DFT results

| Compound | Symmetry | System | Method | Remark | Result |
|---|---|---|---|---|---|
| amorphous indium gallium zinc oxide with an atomic ratio of In:Ga:Zn = 2:1:1 | - | O atom (bonded to 1 In, 1 Ga and 1 Zn; 3.14 Å from the defect) at an O vacancy with one H 2.9 Å away (charge -1; as H on metal; the missing O was bonded to 2 In, 1 Ga and 1 Zn; the metals nearest to the vacant site are Ga at 1.6 Å, In at 1.9 Å, Zn at 2.3 Å, In at 2.3 Å and Zn at 3.0 Å) | LAK on r2SCAN geometries | such values missed their lab check; a learned potential made the glass; it may ionize in a larger cell; metals trap two of the electrons, and in HSE06 such forms are almost never as stable as charge +1 | ¹⁷O QCC (C_Q) 5.13 MHz |
| monoclinic HfO2(-111) hydroxylated to 2.3 bridged and 2.3 terminal OH groups/nm² | - | Cl atom (in Cl5W; bonded to W; Cl-W 2.28 Å; one of 2 alike) of reacted WCl6 (split into Cl5W (on Hf and O) and Cl (on Hf)), θ = 0.76 nm⁻² | r2SCAN on r2SCAN+rVV10 geometries | other products may be lower; less sure, as electrons probably drifted into a level that the hole pulls down | atoms-in-molecules (AIM) charge on Cl with the core vacancy present and its charge counted 0.11 e; increase in the adsorbate's Bader electron population with the core hole (an overestimate of the charge transfer) 0.20 |
| monoclinic ZrO2 | P21/c, monoclinic | nearest-neighbor La_Zr–Ti_Zr pair, charge -2, spin 1/2, about C1 symmetry, nucleus: Ti with 7 O at 1.92 to 2.66 Å, part of the defect and with the most spin | HSE06 | - | net spin within the atom's Voronoi cell 0.896 electrons; l = 0 projected spin population in the atom's PAW sphere 0.005 electrons; net p-electron spin within the atom's projector augmented-wave sphere 0.007 electrons; integrated d spin density inside the atomic PAW sphere 0.864 electrons |
| BN | - | recoiling B atom, hexagonal BN structure, bonded to 3 N, 192-atom cell at 0 K, at r2SCAN+rVV10's lattice, kicked about 3° off [0001], 88° from pointing at a bonded neighbour, on a line that passes 0.2 Å from the N atom 3.2 Å ahead | r2SCAN molecular dynamics | - | maximum PKA displacement at a recoil energy of 11.9 eV 1.51 Å; maximum PKA displacement at a recoil energy of 14.3 eV 1.73 Å; maximum PKA displacement at a recoil energy of 17.2 eV 1.92 Å; maximum PKA displacement at a recoil energy of 20.6 eV 2.07 Å; maximum PKA displacement at a recoil energy of 24.8 eV 2.20 Å; maximum PKA displacement at a recoil energy of 29.7 eV 2.30 Å |
| MgCl2(10-14) | - | ligand transfer Cl* + Hdmae → dmae* + HCl (dmae = 2-dimethylaminoethoxide), which hands dmae to a top Mg atom (originally bonded to 5 Cl), 1.56 nm² cell | transition-state theory on HSE06-D3(BJ)//r2SCAN+rVV10 | r2SCAN+rVV10 missed its lab check on barriers; a lower path may exist | log10 of the rate constant (s⁻¹) from the adsorbed state at 150 °C -1.9; log10 of the rate constant (s⁻¹) from the adsorbed state at 250 °C 0.8; log10 of the rate constant (s⁻¹) from the adsorbed state at 350 °C 2.7 |
| dissociation of adsorbed Ti(CH3)Cl3 into adsorbed TiCl3 and CH3 on the Si-terminated (111) surface of C54 TiSi2 carrying 17.6 H atoms per nm² | - | A = 1.36 nm² | harmonic transition-state theory on rev-vdW-DF2 | this method missed its lab check on clean surfaces' barriers; the layer has a lower arrangement that the search missed; the barrier may be far too high, as the path may not begin at the reactant's lowest pose; the surface itself rearranges; the layer rearranges into a higher form than its reference, and a lower one may exist; the search may have missed a lower arrangement of the layer; may include a further rebuilding of the surface; only an estimate, as no saddle converged; may be too fast, as any rise to the separated fragments isn't counted | log10 of the reactive sticking coefficient at 300 °C, neglecting site blocking by the layer -7.2 |
| 4H-SiC | P63mc, hexagonal | Au_i center, 4H, q = +1 | r²SCAN | rough, as a distortion around the defect is nearly unstable; its structure depends on the supercell's size | smallest eigenvalue of the on-site force-constant matrix of Au 4.3 eV/Å²; on-site force constant of Au along the intermediate principal axis 16.5 eV/Å²; on-site force constant of Au along the stiffest direction 50.7 eV/Å² |
| amorphous InGaZnO4 with 6.9 OH per nm² | - | band of the scissor of CH2 bonded to C and N (mixed with the antisymmetric deformation of CH3 bonded to C; 2 modes per cell) at the reacting site before the step O-H* + O-SiH2(NEt2)* → (O)2SiH2* + HNEt2 (earlier: SiH2(NEt2)2 binds at O-H and loses NEt2 as HNEt2), 1.2 nm² cell | r2SCAN+rVV10 | not checked against measurements; one small patch, and a learned potential made the glass | integrated IR absorption intensity per cell, polarised along the surface normal 4.4 km/mol |
| O interstitial near the Al2O3/GaN(0001) interface | - | 0.0 Å into the GaN from interface 2, the N face, (000-1), of GaN against Al2O3, bonded to 3 Ga at charge +2, bonded to 3 Al at charge -2 | HSE06 | one site in one model; a metastable level; not converged with the cell's size; its depth differs with its charge; this method missed its lab check | ε(-1/-2) − E_VBM, GaN 0.91 eV; E_CBM(GaN) − ε(-1/-2) 2.30 eV; (-1/-2) charge transition level above the VBM of amorphous Al2O3 2.35 eV; separation between the amorphous Al2O3 conduction-band edge and the -1/-2 trap level, EC − Et 3.09 eV |
| outward migration of boron at W(100) | - | 1.2 B atoms/nm², from the lowest-energy site at a depth of 2.15–4.3 Å to the lowest-energy site within 2.15 Å below the surface | r2SCAN+rVV10 on rescaled rev-vdW-DF2 geometries | not checked against measurements; a lower route may have been missed | ZPE-uncorrected overall barrier 1.97 eV |
| bare ZrN(100) following chlorine adsorption, 9.5 × 10¹⁴ cm⁻² Cl added | - | removal of one surface atom as ZrCl4(g), cell area 0.84 nm² | rev-vdW-DF2//r2SCAN+rVV10 | not checked against measurements; an upper bound | ΔE_rem (minimum over sites found, any ligands supplied by the surface) 3.67 eV |
| In at the Σ7 (321)[-111] symmetric tilt grain boundary in fcc Cu | - | one solute atom per 0.96 nm² | RPBE | only its sign in r2SCAN was checked against measurements | Rice-Wang change in cleavage work per impurity atom (negative when embrittling), impurity at its minimum-energy site on either cleaved surface -0.44 eV |